First-principles data

Formula, Space group, Theory, Remark, Result, measured
UPd₂Si₂, "I4/mmm, no. 139", DFT-PBEsol, -, theoretical density 10.29 g/cm³; average distance from each atom to its closest neighbor 2.505 Å; a 3.995 Å; lattice parameter c 10.25 Å; mean bond length between the Pd site and its 4 nearest neighbours 2.450 Å, "a = 4.097, c = 10.046 Å (ThCr2Si2 type)"
Mo₆Pt₇, "R3̄m, no. 166", OFR2, doubtful: it includes the strain energy of another functional's geometry, enthalpy of formation 0.02 eV atom⁻¹, -